DFT results

* Ti₄In₂C₃ in P6₃/mmc, hexagonal: r²SCAN+rVV10 ρ_calc 6.11 g/cm^3, E_compound − E_competing phases 21 meV per atom, cohesive energy per atom 6.15 eV per atom, density of states at the Fermi level 0.38 per eV per atom
* Sc₃CNCl₂ in R3m, rhombohedral: r²SCAN+rVV10 shear modulus 37 GPa, elastic modulus 94 GPa
* Mg₁₅Te₄Se₁₁ in P2₁, monoclinic, (201) face: r²SCAN surface energy γ 0.45 J m⁻²
* Ti7CdC6H2 in R-3m: DFT-LDA formation energy per atom -0.81 eV per atom
* Ag7MnTiV7O8F32 in P1: r²SCAN volume 12.9 Å^3/atom
* RbTh₂P₃ in P3̄m1, trigonal: r²SCAN+rVV10 ρ_calc 6.03 g/cm^3, E_compound − E_competing phases 7 meV per atom, cohesive energy per atom 5.36 eV per atom
* HgZn₂ in P3̄m1, trigonal: r²SCAN net magnetization 0.00 μB/atom
* Li₇Au₂Ta₁₅O₄₄ in P1, triclinic: r²SCANh calculated energy gap including spin-orbit interaction 1.97 eV, ρ_calc 7.89 g/cm^3, E_compound − E_competing phases 61 meV per atom
* NaNiAsO₄ in R3̄, rhombohedral: r²SCAN+U+rVV10 ρ_calc 3.96 g/cm^3, E_compound − E_competing phases 1 meV per atom
* ZrGa₂Ge in Amm2, orthorhombic, (001) face: BEEF-vdW, on RPBE's structures adsorption energy ΔE_H calculated with the BEEF-vdW functional -0.01 eV, OH adsorption energy (BEEF-vdW) -0.29 eV, BEEF-vdW adsorption energy of H relative to that of OH 0.28 eV
* (CO₂)₃(BCl₃) in P1, triclinic: HSE calculated smallest direct band-gap energy E_g,dir 6.22 eV
* HfTiSi₄ in Amm2, orthorhombic, (013) face: r²SCAN surface energy γ 1.66 J m⁻²
* YZrOs₄ in P6₃mc, hexagonal, (101̄3) face: r²SCAN surface energy γ 2.48 J m⁻²
* Pt₂TlIn in Pmmn, orthorhombic: r²SCAN net magnetization 0.00 μB/atom
* Ba4CuZn3Si19 in R3c, (02-21) surface: r²SCAN surface energy γ 0.93 J m⁻²
* SrEuCu4O8 in I-4m2: HSE site magnetic moment (max.) 5.97 μ_B, net magnetization 0.44 T